- rhombohedral PtCoOSe (R3m, #160), -0.8% biaxial strain in the (0001) plane: PBEsol mean Fermi speed 3.255 10⁵ m/s, strain energy 1.608 meV atom⁻¹, ⟨σ_∥⟩ (tension positive) -1.898 GPa
- Pb4SSe3 (Imma): PBE (remark: doubtful: it includes the strain energy of another functional's geometry) relative energy E_rel (reference: Pmm2 ordering) -0.756 meV atom⁻¹
- trigonal ScInAlN3 (scandium indium aluminum nitride) (P3m1, #156), -2.25% biaxial strain in the (10-10) plane: WC calculated direct band gap 2.159 eV
- hexagonal MoReTe4 (molybdenum rhenium telluride) (P-6m2, #187), at 3 GPa: r2SCAN spin polarisation near the Fermi level 94.94 %, max. atomic spin moment m_s 1.031 Bohr magnetons
- monoclinic MnGeS2 (C2/m, #12), -0.5% biaxial strain in the (001) plane: PBE longest center-to-vertex distance in the Ge coordination polyhedron 2.712 Å, out-of-plane strain ε_⊥ for the (001) orientation 0.427 %
- TiN (titanium nitride): r2SCAN near-Fermi-level density of states (DOS, window half-width ≈ 0.2 eV) 0.407 states/eV per atom, mean Fermi speed 7.313 10⁵ m/s, Voigt–Reuss–Hill shear modulus 202.8 GPa, E_Hill 495.8 GPa, elastic constant C11 619.3 GPa, elastic constant C12 136.3 GPa; vs expt.: shear modulus 176.2 GPa, Young's modulus 343 GPa, C11 625 GPa (cubic), C12 165 GPa (cubic)
- In7AlN3Sb5 (P3m1): PBE near-Fermi-level density of states (DOS, window half-width ≈ 0.4 eV) 0.215 states/eV per atom
- HfTiS4 (hafnium titanium sulfide), isolated sheet: PBEsol calculated bandgap 0.43 eV